Computed values

- half-Heusler yttrium platinum antimonide: r2SCAN+rVV10 incompressibility 112 GPa
- beta-iron disilicide: PBEsol incompressibility 195 GPa [experiment: bulk modulus = 243.5 GPa]
- Ni8GeSi7 (P-1, triclinic): r2SCAN incompressibility 176 GPa
- SbTe2Se6 (C2/m, monoclinic): r2SCAN+D4 incompressibility 29 GPa
- Sc5Ti3N8 (R-3m, rhombohedral): r2SCAN incompressibility 243 GPa
- SrGeO2 (Pmmn, orthorhombic): r2SCAN+rVV10 incompressibility 45 GPa
- Mg4PdGa (F-43m): r2SCAN incompressibility 57 GPa
- MoNiP (Pnma, orthorhombic): r2SCAN incompressibility 252 GPa
- Sc3AlN (Pm-3m): r2SCAN+rVV10 incompressibility 118 GPa
- NdZnAsO (P4/nmm): r2SCAN+rVV10 incompressibility 82 GPa
- Ta3AlN (Cmcm, orthorhombic): r2SCAN incompressibility 233 GPa
- KCuTiTe3 (P21/m): r2SCAN+rVV10 incompressibility 29 GPa